Computed values

Task: estimate the DFT (r2SCAN) result for NiAs-type MnTe.
Answer: calculated energy gap 0.83 eV
Experimentally, it has an optical gap of 1.3 eV (B8).

Q: What does r2SCAN+rVV10 give for Ga3InSe5 (P3m1, trigonal)?
A: The magnetization M is 0.00 μB per atom.

Task: estimate the r2SCAN+rVV10 result for the double perovskite MgO6Sr2W(100) surface (I4/m, tetragonal).
Answer: VBM depth below vacuum 6.02 eV

Task: estimate the DFT (r2SCAN) result for dilute-limit P incorporation in OsSi2 (C2/m, monoclinic).
Answer: solution energy of P 0.24 eV, solution enthalpy ΔH_sol of P at the solid solubility limit 0.74 eV, change in crystal volume on incorporating a single phosphorus impurity -0.9 Å^3 and solution enthalpy difference (at saturation minus from the element) 0.50 eV

Q: What does DFT (r2SCAN) give for Al3Fe2N12Ta3Zn4 (Pc, monoclinic)?
A: The largest atomic magnetic moment is 3.31 Bohr magnetons, the magnetic polarization J is 0.00 T and the energy of the lowest non-ferromagnetic order relative to the ferromagnetic state is -40 meV per magnetic atom.

Q: What does DFT (r2SCAN) give for Lu3Si2 (P4/mbm, tetragonal) (remark: the magnetic order is undecided)?
A: The magnetization M is 0.06 μB per atom.

Q: What does DFT (r2SCAN) give for Co6FeNi (P-6m2, hexagonal)?
A: The density is 9.00 g/cm3, the ΔE vs. competing phases is 91 meV/atom, the cohesive energy per atom is 4.68 eV atom⁻¹ and the N(E_F) is 0.69 per eV per atom.

Q: What does DFT (r2SCAN) give for interstitial O in HfReSi (P-62m)?
A: The binding energy for single-O insertion is 1.41 eV, the effective volume of one added oxygen atom is 5.7 Å^3 and the net spin moment change of the simulation cell after inserting one oxygen atom is 0.00 Bohr magnetons.